Computed values

Cl6CsLiTe (P312, no. 149), at a pressure of 6 GPa
functional: DFT (r2SCAN)
length of lattice vector a: 6.522 Å
c lattice constant: 6.264 Å
mass per unit volume: 3.455 g/cm3
average nearest-neighbour interatomic distance: 2.531 Å
shortest Cs–neighbor distance in the first coordination shell: 3.158 Å
d_max from Cs to its first coordination shell: 3.158 Å

H4La4S2SeTe (C2/m, no. 12), biaxially strained by +0.75% in the (010) plane
functional: DFT (r2SCAN)
length of lattice vector a: 17.74 Å
unit-cell edge length b: 4.104 Å
c lattice constant: 7.204 Å
mass per unit volume: 5.751 g/cm3
average nearest-neighbour interatomic distance: 2.617 Å
shortest S–neighbor distance in the first coordination shell: 3.022 Å

thorium(IV) phosphide (R-3m, no. 166)
functional: DFT-PBEsol
length of lattice vector a: 4.650 Å
c lattice constant: 27.12 Å
mass per unit volume: 8.045 g/cm3
average nearest-neighbour interatomic distance: 2.825 Å
experiment: Th3P4 (cubic, I-43d): density = 8.44 g/cm³ (298 K)

ordered In0.5Al0.5N (P3m1, no. 156), uniaxial [0001] strain of -1.5%
functional: DFT (r2SCAN)
length of lattice vector a: 3.330 Å
c lattice constant: 10.71 Å
mass per unit volume: 5.484 g/cm3
average nearest-neighbour interatomic distance: 1.963 Å
shortest In–neighbor distance in the first coordination shell: 2.087 Å
d_max from In to its first coordination shell: 2.182 Å

AuGaTe2 (P1)
functional: rVV10
length of lattice vector a: 4.500 Å
unit-cell edge length b: 4.517 Å
c lattice constant: 5.745 Å
mass per unit volume: 7.445 g/cm3
average nearest-neighbour interatomic distance: 2.602 Å

ordered K0.5Rb0.5HF2 (I422, no. 97), at a pressure of 4 GPa
functional: DFT (r2SCAN)
length of lattice vector a: 5.564 Å
c lattice constant: 6.716 Å
mass per unit volume: 3.236 g/cm3
average nearest-neighbour interatomic distance: 1.528 Å
shortest H–neighbor distance in the first coordination shell: 1.132 Å
d_max from H to its first coordination shell: 1.132 Å

Ba2CuIr (R3m, no. 160), biaxially strained by +1.5% in the (0001) plane
functional: DFT (r2SCAN)
length of lattice vector a: 4.455 Å
c lattice constant: 25.30 Å
mass per unit volume: 6.076 g/cm3
average nearest-neighbour interatomic distance: 2.912 Å
shortest Cu–neighbor distance in the first coordination shell: 2.572 Å
d_max from Cu to its first coordination shell: 2.572 Å

BrCaI2K (P1, no. 1), biaxially strained by +3% in the (001) plane
functional: DFT (r2SCAN)
length of lattice vector a: 8.118 Å
unit-cell edge length b: 8.242 Å
c lattice constant: 8.714 Å
mass per unit volume: 3.160 g/cm3
average nearest-neighbour interatomic distance: 3.102 Å
shortest Ca–neighbor distance in the first coordination shell: 2.946 Å